SnZrGeSiO8 (Pm)
functional: DFT (PBEsol)
remark: doubtful: the cell and its end members may not have kept one structure
formation energy referenced to the Pm phases of Sn2GeSiO8 and Zr2GeSiO8: 2.486 meV/atom